Calculated properties

Task: estimate the DFT (PBEsol) result for atomic hydrogen adsorbed on the (111) surface of Al (aluminum) (No. 225) (unreconstructed, with the B step (close-packed, with a triangular microfacet), on the vicinal (332) surface with terraces 13.1 Å wide, one H per 8.5 Å of step, with H in the terrace's middle, in an hcp hollow, bonded to 3 Al of the terrace).
Answer: height above the unrelaxed terrace 1.12 Å and shortest H-Al distance 1.91 Å